Pb$_2$O$_2$HI in C2/m / r²SCAN+rVV10 / ⟨V$_{Bader}$⟩(Pb) 28.4 Å3 / ⟨V$_{Bader}$⟩(O) 16.8 Å3 / ⟨V$_{Bader}$⟩(H) 2.6 Å3 / ⟨V$_{Bader}$⟩(I) 54.2 Å3
LaTeF in P-6m2 / HSE06 / calculated bandgap 1.4 eV
AlTi$_2$Zr in P4/mmm / r2SCAN / Zr 4d orbital occupancy per atom 3.4 / occupied Zr 4d band center relative to the Fermi level -1.76 eV / Ti 3d orbital occupancy per atom 2.8 / occupied Ti 3d band center relative to the Fermi level -1.46 eV / Al 3p orbital occupancy per atom 2.5 / occupied Al 3p band center relative to the Fermi level -2.49 eV
Pt$_4$Rh$_3$ in Immm / r2SCAN / absorptive part ε$_2$ of the interband dielectric function averaged from 800 to 2500 nm 61
Sn$_2$Ni$_2$HfSc in P3m1 / r2SCAN / absorptive part ε$_2$ of the interband dielectric function averaged from 800 to 2500 nm 14
ZnLa$_2$As$_4$ in I-4m2 / r2SCAN / ⟨V$_{Bader}$⟩(La) 21.6 Å3 / ⟨V$_{Bader}$⟩(Zn) 15.1 Å3 / ⟨V$_{Bader}$⟩(As) 27.3 Å3
MgRuRhSi in F-43m / r2SCAN (remark: metallic, and in good metals electrons carry most of the heat) / electronic thermal conductivity from the Wiedemann–Franz law at 300 K 210 W/m-K / B/G ratio 1.93 / longitudinal wave speed c$_L$ 6.60 km s⁻¹ / transverse sound velocity 3.65 km s⁻¹ / average sound speed v$_{avg}$ 4.07 km s⁻¹ / Debye temperature (Θ$_D$) 514 K / lower limit of lattice thermal conductivity 1.4 W/m-K
U$_3$K$_2$N$_6$ in C2/m / r2SCAN / K 3p orbital occupancy per atom 6.0 / band center ε_3p − E$_{VBM}$ of occupied K states -14.92 eV / U 6d orbital occupancy per atom 1.8 / band center ε_6d − E$_{VBM}$ of occupied U states -3.58 eV / U 5f orbital occupancy per atom 2.6 / band center ε_5f − E$_{VBM}$ of occupied U states -1.81 eV
Ni$_7$Sc$_3$B$_2$ in P6$_3$/mmc / r2SCAN / interband ε$_2$ at 3 eV 12 / interband ε$_2$ at 5 eV 7.2
Zr$_2$PTe in P6$_3$/mmc / r2SCAN / Te 5p orbital occupancy per atom 4.4 / occupied Te 5p band center relative to the Fermi level -4.28 eV
NbGd$_3$O$_7$ in Cmcm / r2SCAN / O 2p orbital occupancy per atom 4.9 / band center ε_2p − E$_{VBM}$ of occupied O states -2.23 eV
K3Er2YS6 in C2/m / r²SCAN+rVV10 shifted to the HSE06 gap (remark: 4f levels left out) / optical absorption edge at 1 μm⁻¹ (direct transitions only) 4.02 eV / calculated energy difference ΔE (absorption onset minus band gap) 0.76 eV / optical absorption edge at 10 μm⁻¹ (direct transitions only) 4.09 eV / direct contribution to the absorption coefficient at 589 nm 0.00 per μm / ideal solar cell efficiency η (thickness L = 0.5 μm, direct absorption) 0.0 %
ZnPt$_4$La in P-6m2 / r2SCAN / wavelength at the reflectance minimum 450 nm / reflectance at the local minimum of the reflection spectrum 47 %
C$_{10}$H$_{14}$Cl$_2$N$_8$O$_3$ in P-1 / HSE06 / calculated minimum direct band gap 4.69 eV / calculated fundamental gap including spin–orbit effects 4.67 eV
YFe4Ge2 in P42/mnm / r2SCAN / μ_0M_s 1.09 T / P(E$_F$) -31 %
Ga$_4$Pt$_2$NiSr in R-3m / r2SCAN / ⟨V$_{Bader}$⟩(Sr) 20.1 Å3 / ⟨V$_{Bader}$⟩(Ni) 12.0 Å3 / ⟨V$_{Bader}$⟩(Pt) 23.9 Å3 / ⟨V$_{Bader}$⟩(Ga) 15.9 Å3